{"compound": "imidazole adsorbed on α-cristobalite SiO2(101) with 2.4 OSiMe3 and 2.4 OH per nm²", "system": "coverage 0.61 per nm², intact", "method": "RPBE-D3//r2SCAN+rVV10", "remark": "not checked against measurements; one of several forms of this termination", "E_slab+ads − E_slab − E_ads,free [eV]": -0.74}
{"compound": "HfCl4 adsorbed on Mo(110), with half a layer of O in threefold hollows (2×1)", "system": "coverage 0.89 per nm², intact", "method": "r2SCAN+rVV10", "remark": "not checked against measurements; at best metastable, as a reacted form is lower in r2SCAN+rVV10", "E_slab+ads − E_slab − E_ads,free [eV]": -2.45}
{"compound": "N2O adsorbed on bare amorphous InGaZnO4", "system": "coverage 0.86 per nm², intact", "method": "HSE06-D3//r2SCAN+rVV10", "remark": "not checked against measurements; one small patch, and a learned potential made the glass", "E_slab+ads − E_slab − E_ads,free [eV]": -0.54}
{"compound": "SiH3Cl-adsorbed hydroxylated m-HfO2 (-111) surface, 2.3 bridging and 2.3 terminal OH groups/nm²", "system": "coverage 0.76 per nm², intact", "method": "rev-vdW-DF2//r2SCAN+rVV10", "remark": "not checked against measurements; partly dissociated, with a bond stretched by over 18%; at best metastable, as a reacted form is lower in r2SCAN+rVV10", "E_slab+ads − E_slab − E_ads,free [eV]": -1.15}